Calculated properties

Calculations on Si: the Si(001) surface with 1 As, 1 P and 4 H added, structure 781b9a with PBEsol yield a relative energy (starting structure = 0) of -1.86 eV.
With PBEsol, we obtain for HfO2: polar orthorhombic HfO2 with 1 N added and 3 O removed, in charge state −1, structure 12aa43 a relative energy (starting structure = 0) of -0.47 eV.